wurtzite AlN (space group P63mc), Mg on Al's site next to Y on Al's site, charge 0, spin 1/2, about Cs symmetry, nucleus: N with 2 Al at 1.87 to 1.88 Å, 1 Mg at 2.12 Å and 1 Y at 2.17 Å, with the most spin
functional: r²SCAN on HSE06 geometries
quadrupole coupling eQVzz/h of ¹⁴N: 4.57 MHz
net spin on the atom (in its Voronoi cell): 0.629 electrons